Computed values

Formula & Symmetry & Functional & Result \\
\hline
KNaFeSi4O10 & P-1 & r²SCAN+U & site moments (Fe) 3.40 μB \\
Cs2LiCmI6 & Fm-3m & r²SCAN+rVV10 & site moments (Cm) 6.80 μB \\
EuTa6O16 & Amm2 & r2SCAN meta-GGA & site moments (Eu) 6.65 μB \\
Li1 Np1 S2 & I41/amd & r2SCAN meta-GGA & site moments (Np) 3.63 μB; site moments (S) -0.03 μB \\